{"formula": "gas-phase reaction Ru(Me-amd)2(CO)2 → Ru(Me-amd)(CO)2 + Me-amd", "case": "Me-amd: N,N'-dimethylacetamidinate", "xc": "a collision-limit estimate on CCSD(T)//PBE0-D3(BJ) with Lindemann falloff", "remark": "not checked against measurements; the program warned about an electronic state", "log10 of an upper bound on the rate constant in s⁻¹ (300 °C, in 100 Pa of N2)": -8.1}